Calculated properties

Task: estimate the transition-state theory on rev-vdW-DF2//r2SCAN+rVV10 (no better than guessing on published processes) result for the initial uptake of MoOF4 after the inhibitor aniline (100 Pa; a full layer wherever it stays) on bare TiN(100) versus amorphous SiO2 with 4.1 OH per nm² (precursor at 10 Pa) (remark: this method missed its lab check on sticking probabilities; first steps on ideal surfaces, not a film's selectivity; one patch of a glass that a learned potential made; the slab has a lower form; this approach missed its lab check on selectivity; uptake on TiN(100) is rough).
Answer: log10 of the uptake rate on TiN(100) over that on SiO2 (250 °C) -11.6, log10 of the uptake rate on TiN(100) over that on SiO2 (400 °C) -8.9 and log10 of the uptake rate on TiN(100) over that on SiO2 (550 °C) -7.1